DFT results

[r²SCAN+rVV10] a-SiO₂ slab with 4.1 surface OH per nm², bis(1-dimethylamino-2-propoxo)copper adsorbed on a full inhibitor layer of (dimethylamino)trimethylsilane (bound by SiMe3(NMe2) + H* → SiC3H9* + C2H7N; 2.8 per nm²), less one molecule per cell,, 1.45 nm² cell (remark: not checked against measurements; one patch of a glass that a learned potential made; the slab has a lower form): molecular ΔE_ads (negative for binding) = -1.11 eV
[optB88-vdW//r²SCAN+rVV10] bare (100) face of TiN, Mo(CO)6 adsorbed on a full inhibitor layer of butylamine (bound by BuNH2 → C4H10N* + ½ H2; 5.6 per nm²), less one molecule per cell,, 1.78 nm² cell (remark: not checked against measurements; the adsorbed precursor has a lower state, perhaps behind a barrier): molecular ΔE_ads (negative for binding) = -0.47 eV
[r²SCAN+rVV10] bare Ru(0001), bis(acetylacetonato)dicarbonylruthenium adsorbed on a full inhibitor layer of butanethiol (bound by BuSH → C4H9S* + ½ H2; 5.7 per nm²), 1.57 nm² cell (remark: not checked against measurements): molecular ΔE_ads (negative for binding) = -0.62 eV
[rev-vdW-DF2//r²SCAN+rVV10] clean W(110) surface, tetrakis(dimethylamido)hafnium adsorbed on a full inhibitor layer of imidazole (bound by imidazole → C3H3N2* + ½ H2; 6.1 per nm²), less one molecule per cell,, 1.48 nm² cell (remark: not checked against measurements; the inhibitors move aside, over an unknown barrier): molecular ΔE_ads (negative for binding) = -1.02 eV
[HSE06-D3(BJ)//r²SCAN+rVV10] chlorinated monoclinic HfO2(-111), with 2.3 terminal Cl and 6.9 bridging Cl per nm², tricarbonyl(trimethylenemethane)ruthenium adsorbed, 1.31 nm² cell (remark: not checked against measurements; includes the strain of a crowded layer): molecular ΔE_ads (negative for binding) = -0.62 eV
[optB88-vdW//r²SCAN+rVV10] a-Al₂O₃ slab with 7.2 surface OH per nm², trimethylindium adsorbed on a full inhibitor layer of (dimethylamino)trimethylsilane (bound by SiMe3(NMe2) + H* → SiC3H9* + C2H7N; 2.7 per nm²), less one molecule per cell,, 1.11 nm² cell (remark: not checked against measurements; one patch of a glass that a learned potential made; the slab has a lower form): molecular ΔE_ads (negative for binding) = -1.36 eV
[rev-vdW-DF2//r²SCAN+rVV10] bare Mo(110), MoO2Cl2 adsorbed on a full inhibitor layer of pinacolborane (bound by HBpin → BC6H12O2* + ½ H2; 2.6 per nm²), less one molecule per cell,, 1.54 nm² cell (remark: not checked against measurements): molecular ΔE_ads (negative for binding) = -5.16 eV
[r²SCAN+rVV10] clean Cu(100) surface, bis(ethylcyclopentadienyl)ruthenium adsorbed on a full inhibitor layer of butanethiol (bound by BuSH → C4H9S* + ½ H2; 5.9 per nm²), less one molecule per cell,, 1.01 nm² cell (remark: not checked against measurements; crowded by its periodic images; the reference layer relaxed to a lower form): molecular ΔE_ads (negative for binding) = -0.70 eV
[rev-vdW-DF2//r²SCAN+rVV10] bare Pt(111), HfCl4 adsorbed on a full inhibitor layer of butylphosphonic acid (bound by BuPO3H2 → PC4H10O3* + ½ H2; 4.8 per nm²), less one molecule per cell,, 1.67 nm² cell (remark: not checked against measurements; includes a rearrangement of the surface; the reference layer relaxed to a lower form): molecular ΔE_ads (negative for binding) = -2.00 eV
[optB88-vdW//r²SCAN+rVV10] OH-covered Cu₂O(100) (5.6 bridging OH per nm²), a model for native Cu oxide, bis(acetylacetonato)dioxomolybdenum adsorbed, 1.43 nm² cell (remark: not checked against measurements; crowded by its periodic images): molecular ΔE_ads (negative for binding) = -1.50 eV
[RPBE//r²SCAN+rVV10] clean Co(0001) surface, bis(ethylbenzene)molybdenum adsorbed, 1.47 nm² cell (remark: not checked against measurements; a structure isn't fully relaxed; the adsorbed molecule has a nearly broken bond): molecular ΔE_ads (negative for binding) = 1.40 eV
[r²SCAN+rVV10] bare CoSi2(111), ending in a Si-Co-Si trilayer, MoCl5 adsorbed on a full inhibitor layer of butanethiol (bound by BuSH → C4H9S* + H*; 3.6 per nm²), 1.10 nm² cell (remark: not checked against measurements; the adsorbed precursor is ionized, so this holds only at about one per cell): molecular ΔE_ads (negative for binding) = -1.80 eV
[ωB97M-V//r²SCAN+rVV10] non-crystalline Si₃N₄ with 4.3 surface NH₂ and 4.3 surface NH per square nanometer, HfCl4 adsorbed on a full inhibitor layer of (3-aminopropyl)triethoxysilane (bound by APTES → SiC9H22NO3* + H*; 1.7 per nm²), less one molecule per cell,, 1.16 nm² cell (remark: not checked against measurements; one patch of a glass that a learned potential made; the slab has a lower form): molecular ΔE_ads (negative for binding) = -2.60 eV
[ωB97M-V//r²SCAN+rVV10] amorphous InGaZnO4 with 6.9 OH per nm², tricarbonyl(2,3-dimethylbutadiene)ruthenium adsorbed, 1.16 nm² cell (remark: not checked against measurements; one patch of a glass that a learned potential made; the slab has a lower form): molecular ΔE_ads (negative for binding) = -0.93 eV